{"compound": "NaLi3Au4Br8", "space_group": "R-3m", "system": "+1.2% biaxial strain in the (0001) plane", "method": "PBEsol", "energy relative to the unstrained cell [meV/atom]": 0.381, "mean in-plane stress, positive in tension [GPa]": 0.218}
{"compound": "tetragonal NbPb2O4", "space_group": "I4/mmm", "method": "PBEsol", "lowest optical phonon at the zone centre (negative if imaginary) [cm⁻¹]": -36.15}